DFT results

Compound  Space group  Case  Functional  Valence band maximum below the vacuum level [eV]
tetragonal ordered SrSe₀.₅S₀.₅ (110) surface  P4/mmm  slab thickness = 9.3 Å  LDA  4.3